{"formula": "pristine cubic TaN(100), distorted", "case": "inhibitor layer of acetic acid (bound by AcOH → C2H3O2* + ½ H2), 1.54 nm² cell, 0.6 molecules per nm²", "xc": "r²SCAN+rVV10", "remark": "its electronic state is in doubt; r2SCAN+rVV10's magnetism here may be an artefact", "mean oxygen-tantalum bond length to the surface [Å]": 2.12, "mean Bader (QTAIM) charge of a molecule's largest adsorbed fragment [e]": -0.72, "change in surface dipole moment per simulation cell from the uninhibited surface (positive when its positive end faces outward) [e Å]": 0.24}